DFT results

r²SCAN run on O guest atoms at the symmetric (10-11)[1-210] tilt boundary of hcp Ru, interstitial, 1.52 solute atoms/nm² finished: smallest distance between an oxygen atom and any ruthenium atom = 1.92 Å, net Bader charge of the O solute atom = -0.99 e, solute-induced expansion normal to the boundary (relative to the clean boundary) = 0.09 Å